compound	symmetry	functional	remark	mixing energy relative to In$_{4}$Ga$_{3}$AlN$_{8}$ and Y$_{4}$Ga$_{3}$AlN$_{8}$ in the Pm structure [meV per atom]
monoclinic Y$_{2}$In$_{2}$Ga$_{3}$AlN$_{8}$	Pm, monoclinic	LAK	doubtful: it includes the strain energy of another functional's geometry	20.99